Computed values

Compound  Symmetry  Case  Functional  Surface energy [J/m2]
Al2In3P2As3  Cm, no. 8  (010) facet, slab thickness = 6.2 Å  SevenNet-l3i5 (machine-learned potential)  0.61